CsSc6Mg6B18 [P-62m] by r²SCAN+rVV10 -> net magnetic moment 0.00 μB/atom
barium zinc oxide Ba4Zn2O [P4/nmm, No. 129] by DFT-PBEsol -> volume 30.9 Å³/atom
Y3Sb5O12 [P4mm, No. 99] by DFT-HSE06 -> calculated least direct gap 1.47 eV
radium molybdenum oxide Ra3Mo2O9 [R-3c, No. 167] by r²SCAN+U -> volume 15.7 Å³/atom
cadmium platinum oxide CdPt3O6 [Cmmm, No. 65] by DFT-r2SCAN -> shear modulus 77 GPa, Young's modulus 207 GPa
strontium aluminum silicide Sr2AlSi [R3m, No. 160], (0001) surface plane by r²SCAN+rVV10 -> surface energy 0.40 J/m2
V2W [I4/mmm], (213) surface by DFT-r2SCAN -> surface energy 3.25 J/m2
lithium magnesium telluride Li6MgTe4 [Cmcm, No. 63] by DFT-r2SCAN -> volume 25.4 Å³/atom